DFT results

* Ba2FeNbO6 [P4/mmm], +0.75% biaxial strain in the (001) plane: DFT-PBEsol strain normal to the (001) plane -0.742 %
* PbZrMn2O6 [No. 146]: MACE-MPA-0 (machine-learned potential) volume 13 Å³/atom
* WNbSe4 [No. 187]: GFN1-xTB (tight binding) density of states within about 0.2 eV of the Fermi level 0.778 states/eV per atom
* Ru3Ta3Nb2 [No. 166], at 12 GPa: DFT (r2SCAN) density of states within about 0.2 eV of the Fermi level 0.824 states/eV per atom